First-principles data

Calculations on ScZrN in P6̄m2, hexagonal with HSEsol yield a K_0 of 135 GPa.